{"formula": "CaAl", "sg": "Pnma", "xc": "r2SCAN with the RPA's correction", "mean energy of a set of vacancies with the RPA's correction [eV]": 1.64}
{"formula": "NbIr", "sg": "P4/mmm", "xc": "r2SCAN with the RPA's correction", "mean energy of a set of vacancies with the RPA's correction [eV]": 2.58}
{"formula": "Ni3Si", "sg": "Pm-3m", "xc": "r2SCAN with the RPA's correction", "mean energy of a set of vacancies with the RPA's correction [eV]": 1.50}
{"formula": "YPt", "sg": "P6_3/mmc", "xc": "r2SCAN with the RPA's correction", "mean energy of a set of vacancies with the RPA's correction [eV]": 2.05}